DFT results

Compound & Case & Theory & Remark & Bulk-to-free-surface segregation energy of an interstitial solute, bulk MoSi$_{2}$ to MoSi$_{2}$ fracture surface (negative ⇒ segregation favoured) [eV] \\
\hline
interstitial O at the coincidence interface of tetragonal MoSi2(110) with bcc Ta(110) & one solute atom per 1.06 nm², matched at 3:7 surface cells, rotated by 24.7°, Ta strained by 1.4% and -3.1% & r2SCAN & not checked against measurements; an idealized interface, with no sites tried inside the Ta; the conductor would break within itself first & -4.75 \\